Computed values

Ga on Zr's site next to Si on Zr's site in monoclinic ZrO2 [P21/c] (charge 0, spin 1/2, about C1 symmetry, nucleus: Zr with 7 O at 2.04 to 2.36 Å, 2.16 Å from the atom with the most spin) was studied in PBEsol on HSE06 geometries (remark: a lower, rearranged state exists; the isotropic part lacks core polarization), where its axial ⁹¹Zr hyperfine coupling b (A∥ = a + 2b) equals -0.40 MHz.